Calculated properties

transition-state theory on RPBE with PBEsol's prefactor predicts that a lone Rh adatom at a B-type step edge on the Rh(111) surface (remark: the same calculation in r2SCAN+rVV10 missed its lab check on barriers) has a rate per path of hopping along the step's foot (25 °C) of 860 s⁻¹, a rate per path of hopping along the step's foot (100 °C) of 63000 s⁻¹, a rate per path of hopping along the step's foot (250 °C) of 8.3e+06 s⁻¹ and a rate per path of hopping along the step's foot (400 °C) of 1.2e+08 s⁻¹.
transition-state theory on PBEsol with r2SCAN+rVV10's prefactor gives a single Mo adatom at a close-packed step on Mo(110) with Sn in every other edge site (remark: the same calculation in r2SCAN+rVV10 missed its lab check on barriers; the adatom is metastable, as it's lower once it enters or rearranges the surface; the added element's arrangement is assumed) a rate per path of hopping along the step's foot (25 °C) of 0.019 s⁻¹, a rate per path of hopping along the step's foot (100 °C) of 12 s⁻¹, a rate per path of hopping along the step's foot (250 °C) of 20000 s⁻¹ and a rate per path of hopping along the step's foot (400 °C) of 1.2e+06 s⁻¹.
transition-state theory on RPBE with r2SCAN+rVV10's prefactor predicts that a single Cu adatom at an A-type step on Cu(111) with Si in every other edge site (remark: the same calculation in r2SCAN+rVV10 missed its lab check on barriers; the added element's arrangement is assumed) has a rate per path of hopping along the step's foot (25 °C) of 1.8e+06 s⁻¹, a rate per path of hopping along the step's foot (100 °C) of 3.4e+07 s⁻¹, a rate per path of hopping along the step's foot (250 °C) of 9.8e+08 s⁻¹ and a rate per path of hopping along the step's foot (400 °C) of 6.3e+09 s⁻¹.